First-principles data

Crystal  Space group  Case  Method  Remark  Result
tantalum niobium carbide (Ta₄NbC₄)  I4/m  -  OFR2  -  computed E_gap 0.00 eV
Al₂SbBi  P-4m2  -  GGA-PBEsol  -  volume 30.6 Å³/atom
MnPtNi4  Cmmm  -  GGA-PBEsol  -  DOS within ~0.2 eV of E_F 1.036 states/eV per atom; spin polarization near the Fermi level -32.43 %; largest atomic spin magnetic moment 3.273 μB
Al₄NP₂Sb  Amm2  +3% shear, axes [010] and [001]  LAK  -  DOS within ~0.2 eV of E_F 0.112 states/eV per atom
LaYFe₂CSi₂  Cm  uniaxially strained by +1.2% along [010]  SevenNet-0 (machine-learned potential)  -  volume 16.6 Å³/atom
K₂Ta₂Se₃S  P3m1  -  GGA-PBEsol  without LO-TO splitting  ω_max(Γ) 366 cm⁻¹
platinum silicide (Pt₇Si)  Fm-3m  -  GGA-PBEsol  -  volume 14.8 Å³/atom
V-Au compound V₅Au₇  C2/m  -  BEEF-vdW  -  DOS within ~0.4 eV of E_F 0.988 states/eV per atom; spin polarization near the Fermi level 15.21 %; largest atomic spin magnetic moment 1.737 μB
fluorite-type SnO₂  Fm-3m  -  rev-vdW-DF2  -  DOS within ~0.2 eV of E_F 0.056 states/eV per atom
Rh-Cu-Al compound Rh₂CuAl  P2/m  -  r²SCAN  -  average nearest-neighbor distance at the 12-coordinate Rh site 2.660 Å
Ti-Mo compound TiMo₄  I4/m  -  EAM (force field)  -  volume 15.9 Å³/atom
rock-salt NpS  -  -  PET-OMat-S (machine-learned potential)  -  Voigt–Reuss–Hill shear modulus 44.00 GPa; Young's modulus E in the Hill approximation 112.4 GPa; elastic stiffness c11 230.3 GPa; elastic stiffness c12 11.25 GPa; elastic stiffness c44 21.29 GPa; Poisson's ratio (Voigt–Reuss–Hill average) 0.278
Nb-Ti-Mo compound Nb₃Ti₂Mo₂  R-3m  fixed Nb₃W₂Mo₂ cell  BEEF-vdW  -  DOS within ~0.2 eV of E_F 1.179 states/eV per atom
Au-Pb-Bi compound AuPbBi  F-43m  -  RPA@r2SCAN  -  ΔE (vs. P3m1 phase) -38.88 meV/atom
beryllium manganese telluride (BeMnTe₂)  I-42d  -  GGA-PBEsol  not the ground state  largest atomic spin magnetic moment 4.225 μB
manganese sulfide (Mn₂S₃)  R-3c  -1.5% (0001) biaxial strain  HSE06  -  magnetic moment 0.00 μB/atom